Computed values

## Ca2BiI (space group Fd-3m)
r2SCAN+rVV10 results
bulk elastic modulus: 28 GPa

## ZnBe4Se5 (space group P21)
r2SCAN+rVV10 results
bulk elastic modulus: 78 GPa

## CdZn2O3 (space group Cc)
r2SCAN results
bulk elastic modulus: 133 GPa

## Rb4Mg4RhBi3 (space group C2/m)
r2SCAN results
bulk elastic modulus: 19 GPa

## AgCd2GaTe4 (space group I-42m)
r2SCAN+rVV10 results
bulk elastic modulus: 46 GPa

## La4NiN2 (space group Cmcm)
r2SCAN results
bulk elastic modulus: 56 GPa

## LiCd8Be6AlTe16 (space group P-4)
r2SCAN+rVV10 results
bulk elastic modulus: 46 GPa

## Ga4As3N (space group P-43m)
r2SCAN results
bulk elastic modulus: 88 GPa

## beta′-molybdenum trioxide
r2SCAN+U results
bulk elastic modulus: 35 GPa

## MgZr2O5 (space group C2/c)
r2SCAN results
bulk elastic modulus: 157 GPa

## NiMnF8 (space group C2/m)
r2SCAN+rVV10 results
bulk elastic modulus: 40 GPa

## SrMg3Rh2 (space group P6/mmm)
r2SCAN results
bulk elastic modulus: 66 GPa